DFT results

According to PBE+D4, the (100) surface of HInO2 in Pmn21 (6.7 Å film) has an electron affinity of 5.09 eV.
At the GGA-PBE level, the (100) surface of orthorhombic LaScO3 in Pnma (8.6 Å film) shows an electron affinity of 1.77 eV.
At the GGA-PBE level, the (110) tetragonal AgInSe2 surface (film thickness 12.9 Å) shows an electron affinity of 4.71 eV.
According to GGA-PBEsol, the (100) In3PAs2 surface in Imm2 (film thickness 4.3 Å) has an electron affinity of 3.62 eV.